Simulation summary

Calculations on a Ga atom (bonded to 4 O; 3.70 Å from the defect) at an O vacancy (charge 0; the missing O was bonded to 2 Ga and 1 Zn; nearest metals Ga at 1.4 Å, Zn at 1.7 Å, Ga at 1.8 Å, Zn at 3.3 Å and Ga at 3.5 Å) in a-Ga-Zn-O (cation ratio Ga:Zn = 2:1) with r²SCAN (remark: not checked against measurements; a learned potential made the glass; with the core hole its sign may differ) yield an initial-state Ga 1s core-level binding energy shift relative to the Ga average in the defect-free film of -0.10 eV and a ΔEB(Ga 1s, initial state) with respect to the same site in the defect-free cell of 0.09 eV.